First-principles data

According to DFT-r2SCAN, gallium antimonide (GaSb) in No. 216 ((111)[1$\bar{1}$0] shear loading, all other σ$_{ij}$ = 0) has a length of the most stretched Ga–Sb bond at 0% shear strain of 2.657 Å, a length of the most stretched Ga–Sb bond at 1.4% shear strain of 2.657 Å, a length of the most stretched Ga–Sb bond at 3.5% shear strain of 2.658 Å, a length of the most stretched Ga–Sb bond at 7% shear strain of 2.663 Å, a length of the most stretched Ga–Sb bond at 10.5% shear strain of 2.670 Å and a length of the most stretched Ga–Sb bond at 14% shear strain of 2.680 Å.